DFT results

[r2SCAN+rVV10] pristine NiSi(010) in the Pnma setting with b as the smallest lattice parameter, surface Si atom (bonded to 4 Ni, and to Cl and Nb of the adsorbate; 0.1 Å above the adsorbate-free surface's top heavy atom; one of 2 alike) beside reacted NbCl5 (split into Cl3Nb (on Ni and Si), Cl (on Si) and Cl (on Ni and Si)), 0.89 nm⁻² coverage (remark: the thin slab distorts; the surface is metastable, as it has a lower form; other products may be lower): minimum Si–Ni bond length = 2.31 Å, largest bonded Si–Ni distance = 2.56 Å, surface–adsorbate Si–Cl bond length = 2.13 Å, surface–adsorbate Si–Nb bond length = 2.79 Å